Computed values

| crystal | symmetry | case | theory | remark | result |
|---|---|---|---|---|---|
| WS2, doped with 10^20.6 cm⁻³ Nb, grown at 900 °C with anion share 0.8 | - | - | Our DFT code (r²SCAN) | - | log10 of the holes per cm³ 20.60; acceptor level 0.110 eV; supersaturation -0.100 eV |
| TmB₂C₂ | No. 127 | - | r²SCAN | 4f levels left out | calculated band gap 0.00 eV |
| Pd₂ZrAl | No. 166 | - | r²SCAN | - | energy of formation -0.83 eV/atom |
| Cs2ZrO3 | Cmc21 | - | r²SCAN | - | net moment 0.00 μB/atom |
| Al-doped Si (1×10¹⁵ cm⁻³) at +0.33% strain | - | - | VASP (r²SCAN) | the next with an even envelope | splitting to the next level 24.4 meV |
| CHI(CN)₂ system | - | - | VASP (PBE-TS) | - | lattice energy 83.2 kJ/mol; molar volume 81.6 cm³/mol |
| (001)-oriented Pt₆Tl₂P surface | No. 139 | - | PET-MAD, on a structure that it relaxed and DFT didn't | - | adsorption energy of C by a learned potential, which relaxed the structure 3.48 eV; adsorption energy of CH3 by a learned potential, which relaxed the structure 0.72 eV; adsorption energy of C less that of CH3 by a learned potential, which relaxed the structure 2.76 eV |
| Zr₅Ni₂ | No. 65 | spin-unpolarized | r²SCAN | - | volume 19.6 Å³/atom |